CdTe by HSE06 => computed band gap 1.5 eV; vs expt.: band gap 1.43 eV (zincblende, 298 K)
Co3SiH in I4/mcm by r2SCAN => computed band gap 0.0 eV
Lu9Al7O24 in R-3c by HSE06 => computed band gap 5.8 eV
SnBr2 in Pnma by HSE06 => computed band gap 3.1 eV; vs expt.: band gap 3.4 eV
Cs2MgSnPo4 in I-42m by HSE06 => computed band gap 1.4 eV
HfBe6B6 in R-3m by r2SCAN => computed band gap 0.0 eV
MgGaSbTe in Pmm2 by r2SCAN+rVV10 => computed band gap 0.9 eV
CoMnF8 in Imm2 by r2SCAN+U => computed band gap 1.6 eV
K2UO4 in I4/mmm by an optimally tuned hybrid with spin-orbit coupling => computed band gap 3.9 eV
Cs2AgCuO2 in C2/m by HSE06 => computed band gap 2.3 eV
Ac3Bi2As in P-3m1 by r2SCAN => computed band gap 0.0 eV
CuSnF7 in Imma by r2SCAN => computed band gap 1.6 eV